First-principles data

substitutional Mo on Al sites at the Σ3 (112)[1-10] STGB in CsCl-structured RuAl, 1.15 at/nm² of solute / r2SCAN (remark: not checked against measurements) / E_seg (best site, relative to the matching site in bulk RuAl, negative if bound): -0.44 eV